DFT results

Compound	Space group	Case	Theory	Result
trigonal In₄Te₂SeS	P3m1, trigonal	-	PET-OMat-S+D3(BJ) (machine-learned potential)	polycrystalline shear modulus in the Voigt-Reuss-Hill approximation 12.98 GPa; modulus of elasticity (Hill average) 33.59 GPa; C11 57.59 GPa; C12 22.34 GPa; C13 14.11 GPa; C33 36.80 GPa
monoclinic PtHfS₂Te₂	Pm, monoclinic	-2% biaxial strain in the (001) plane	rev-vdW-DF2	volume per atom 23.6 Å³/atom
WSSe	-	2D form	MACE-MPA-0 (machine-learned potential)	average in-plane Young's modulus of the sheet 86.61 N/m
Ge₂PBr	-	2D form	PBEsol	E_vac − E_CBM 4.26 eV